Computed values

r²SCAN predicts that triclinic B2 Mo1 O6 in P1 has a mass density of 3.08 g cm⁻³, a decomposition energy ΔE$_d$ (compound minus competing phases) of 52 meV atom⁻¹ and a cohesive energy per atom of 6.18 eV atom⁻¹.